{"compound": "AlGaS3", "space_group": "R3m", "method": "HSE06+D3", "remark": "doubtful", "mh* (harmonic average over directions) [m_e]": 0.609}
{"compound": "rock-salt ScSe", "space_group": "Fm-3m", "system": "-4.5% biaxial strain in the (111) plane, other dimensions held", "method": "WC", "density of states N(E) averaged over approximately EF ± 0.2 eV [states/eV per atom]": 0.515, "mean Fermi speed [10⁵ m/s]": 7.203, "strain energy [meV per atom]": 55.75, "mean biaxial stress (tension positive) [GPa]": -10.97}